First-principles data

Crystal; Space group; System; Functional; Core-level-to-VBM binding energy difference [eV]; Core-level binding energy shift [eV]; Initial-state contribution to the core-level shift [eV]; Final-state part of the XPS binding energy shift [eV]
Bi12GeO20; I23; Bi 4f core level, reference: bismuth, in space group 166; r2SCAN; 157.06; 0.06; -1.15; 1.21
palmierite-type strontium orthovanadate; -; O 1s core level, reference: IrO2, in space group 136; r2SCAN; 527.74; -2.26; -3.71; 1.45